| Formula | Symmetry | Case | Functional | Average outward breathing displacement of the defect's nearest neighbours [Å] | Largest displacement of a host atom [Å] |
|---|---|---|---|---|---|
| monoclinic Hg3Zn3Se4Te2 | Cm | neutral Te vacancy (V_Te) (next to 2 Hg and 2 Zn), cell size N_atoms = 36 | DFT-HSE06 | -0.193 | 0.898 |